DFT results

With HSE06@PBE, we obtain for a sheet of MoSeTe a computed direct band gap of 1.726 eV.
With PBE+D3(BJ), we obtain for SnZrSe4 (space group P-3m1, trigonal) (+1.2% biaxial strain in the (0001) plane) a unit-cell edge length a of 3.828 angstrom, a cell length c of 23.90 angstrom, a ρ of 5.757 g/cc, an average nearest-neighbor distance ⟨d_NN⟩ of 2.712 angstrom, a shortest bond length from Se to its first coordination sphere of 2.700 angstrom and a maximum first-shell bond length around selenium of 2.725 angstrom.
With DFT (LDA), we obtain for HfZrMoN3 (space group P3m1) (-2.4% biaxial strain in the (0001) plane) an electronic DOS in a window of about ±0.4 eV centered on the Fermi energy of 0.397 states/eV per atom, an E_strained − E_unstrained of 23.54 meV atom⁻¹ and a mean biaxial stress (tension positive) of -14.78 GPa.
Calculations on Pb2Co3Fe3C2 (space group P-4m2, tetragonal) with DFT-PBEsol yield a ρ of 11.51 g/cc, an average nearest-neighbor distance ⟨d_NN⟩ of 2.076 angstrom, a unit-cell edge length a of 3.832 angstrom and a cell length c of 7.688 angstrom.